DFT results

With r2SCAN meta-GGA, we obtain for orthorhombic Ba<sub>6</sub>Ga<sub>2</sub>Bi (Immm, #71) a 5p-projected electron count per Ba site in the occupied bands of 6.0, a DOS-weighted average of E − E<sub>F</sub> over occupied Ba 5p states of -14.44 eV, a 4s-projected electron count per Ga site in the occupied bands of 1.6, a DOS-weighted average of E − E<sub>F</sub> over occupied Ga 4s states of -5.38 eV, a 4p-projected electron count per Ga site in the occupied bands of 3.2 and a DOS-weighted average of E − E<sub>F</sub> over occupied Ga 4p states of -0.81 eV. With r2SCAN meta-GGA, we obtain for Cs2KMgF6 (Fm-3m) a 5p-projected electron count per Cs site in the occupied bands of 5.9, a VBM-referenced center of mass of the occupied Cs 5p partial DOS of -4.51 eV, a 3p-projected electron count per K site in the occupied bands of 6.0, a VBM-referenced center of mass of the occupied K 3p partial DOS of -9.28 eV, a 2p-projected electron count per F site in the occupied bands of 5.9 and a VBM-referenced center of mass of the occupied F 2p partial DOS of -0.90 eV. Calculations on Zr10Zn3Bi3 (P-62m) with r2SCAN meta-GGA yield a 4d-projected electron count per Zr site in the occupied bands of 3.2, a DOS-weighted average of E − E<sub>F</sub> over occupied Zr 4d states of -1.46 eV, a 3d-projected electron count per Zn site in the occupied bands of 9.9, a DOS-weighted average of E − E<sub>F</sub> over occupied Zn 3d states of -6.80 eV, a 6s-projected electron count per Bi site in the occupied bands of 1.5 and a DOS-weighted average of E − E<sub>F</sub> over occupied Bi 6s states of -11.89 eV. With r2SCAN meta-GGA, we obtain for hexagonal Cu<sub>4</sub>(NH<sub>3</sub>)(CN<sub>2</sub>)<sub>2</sub> (P6<sub>3</sub>mc, #186) a 3d-projected electron count per Cu site in the occupied bands of 9.7, a VBM-referenced center of mass of the occupied Cu 3d partial DOS of -2.08 eV, a 2p-projected electron count per C site in the occupied bands of 2.0, a VBM-referenced center of mass of the occupied C 2p partial DOS of -6.10 eV, a 2p-projected electron count per N site in the occupied bands of 4.1 and a VBM-referenced center of mass of the occupied N 2p partial DOS of -6.04 eV. Calculations on Ni2In-type MnPtGa with r2SCAN meta-GGA yield a 4p-projected electron count per Ga site in the occupied bands of 2.6 and a DOS-weighted average of E − E<sub>F</sub> over occupied Ga 4p states of -3.98 eV. Calculations on monoclinic Ba<sub>2</sub>CuMn<sub>2</sub>F<sub>14</sub> (C2/c, #15) with r2SCAN+U yield a 5p-projected electron count per Ba site in the occupied bands of 6.0, a VBM-referenced center of mass of the occupied Ba 5p partial DOS of -9.47 eV, a 3d-projected electron count per Cu site in the occupied bands of 9.1, a VBM-referenced center of mass of the occupied Cu 3d partial DOS of -2.13 eV, a 3d-projected electron count per Mn site in the occupied bands of 4.6 and a VBM-referenced center of mass of the occupied Mn 3d partial DOS of -4.18 eV. With r2SCAN meta-GGA, we obtain for trigonal NiAgAs<sub>2</sub> (P-3m1, #164) a 3d-projected electron count per Ni site in the occupied bands of 8.8, a DOS-weighted average of E − E<sub>F</sub> over occupied Ni 3d states of -2.50 eV, a 4d-projected electron count per Ag site in the occupied bands of 9.8, a DOS-weighted average of E − E<sub>F</sub> over occupied Ag 4d states of -4.91 eV, a 4s-projected electron count per As site in the occupied bands of 1.8 and a DOS-weighted average of E − E<sub>F</sub> over occupied As 4s states of -11.29 eV. Calculations on SrPt2InSn (P4/nmm) with r2SCAN meta-GGA yield a 5d-projected electron count per Pt site in the occupied bands of 9.2, a DOS-weighted average of E − E<sub>F</sub> over occupied Pt 5d states of -3.26 eV, a 5s-projected electron count per In site in the occupied bands of 1.3, a DOS-weighted average of E − E<sub>F</sub> over occupied In 5s states of -5.73 eV, a 5p-projected electron count per In site in the occupied bands of 2.2 and a DOS-weighted average of E − E<sub>F</sub> over occupied In 5p states of -3.12 eV. Calculations on Ba₂HfIrO₆ (R-3m) with r2SCAN meta-GGA yield a 2p-projected electron count per O site in the occupied bands of 5.0 and a DOS-weighted average of E − E<sub>F</sub> over occupied O 2p states of -3.80 eV. Calculations on monoclinic La<sub>6</sub>CoIrAu<sub>2</sub> (P2<sub>1</sub>/c, #14) with r2SCAN meta-GGA yield a 5d-projected electron count per Ir site in the occupied bands of 8.0, a DOS-weighted average of E − E<sub>F</sub> over occupied Ir 5d states of -3.03 eV, a 5d-projected electron count per Au site in the occupied bands of 9.5 and a DOS-weighted average of E − E<sub>F</sub> over occupied Au 5d states of -5.01 eV. With r2SCAN meta-GGA, we obtain for tetragonal BaPdAuGaSn (P4/nmm, #129) a 4s-projected electron count per Ga site in the occupied bands of 1.4, a DOS-weighted average of E − E<sub>F</sub> over occupied Ga 4s states of -6.50 eV, a 4p-projected electron count per Ga site in the occupied bands of 2.3, a DOS-weighted average of E − E<sub>F</sub> over occupied Ga 4p states of -2.61 eV, a 5s-projected electron count per Sn site in the occupied bands of 1.6 and a DOS-weighted average of E − E<sub>F</sub> over occupied Sn 5s states of -7.06 eV. Calculations on rhombohedral Ag<sub>6</sub>BiCl<sub>12</sub> (R-3, #148) with r2SCAN+rVV10 yield a 4d-projected electron count per Ag site in the occupied bands of 9.7, a DOS-weighted average of E − E<sub>F</sub> over occupied Ag 4d states of -2.68 eV, a 6s-projected electron count per Bi site in the occupied bands of 2.0, a DOS-weighted average of E − E<sub>F</sub> over occupied Bi 6s states of -9.62 eV, a 6p-projected electron count per Bi site in the occupied bands of 1.9 and a 3p-projected electron count per Cl site in the occupied bands of 5.5. Calculations on tetragonal Y<sub>2</sub>Ru<sub>5</sub>InB<sub>2</sub> (P4/mbm, #127) with r2SCAN meta-GGA yield a 5p-projected electron count per In site in the occupied bands of 2.2, a DOS-weighted average of E − E<sub>F</sub> over occupied In 5p states of -2.78 eV, a 2p-projected electron count per B site in the occupied bands of 2.3 and a DOS-weighted average of E − E<sub>F</sub> over occupied B 2p states of -3.60 eV. With r2SCAN meta-GGA, we obtain for monoclinic Cs<sub>3</sub>Cu<sub>8</sub>Se<sub>6</sub> (C2/m, #12) a 5p-projected electron count per Cs site in the occupied bands of 6.0, a DOS-weighted average of E − E<sub>F</sub> over occupied Cs 5p states of -9.45 eV, a 3d-projected electron count per Cu site in the occupied bands of 9.8, a DOS-weighted average of E − E<sub>F</sub> over occupied Cu 3d states of -2.36 eV, a 4p-projected electron count per Se site in the occupied bands of 5.0 and a DOS-weighted average of E − E<sub>F</sub> over occupied Se 4p states of -3.47 eV. Calculations on hexagonal La<sub>3</sub>FeGa<sub>3</sub>Ge<sub>2</sub> (P-62m, #189) with r2SCAN meta-GGA yield a 4p-projected electron count per Ge site in the occupied bands of 2.8 and a DOS-weighted average of E − E<sub>F</sub> over occupied Ge 4p states of -2.00 eV. With r2SCAN+rVV10, we obtain for ZrBrCl2 (Amm2) a 4d-projected electron count per Zr site in the occupied bands of 2.5, a VBM-referenced center of mass of the occupied Zr 4d partial DOS of -4.33 eV, a 4p-projected electron count per Br site in the occupied bands of 5.3, a VBM-referenced center of mass of the occupied Br 4p partial DOS of -4.81 eV, a 3p-projected electron count per Cl site in the occupied bands of 5.4 and a VBM-referenced center of mass of the occupied Cl 3p partial DOS of -5.36 eV.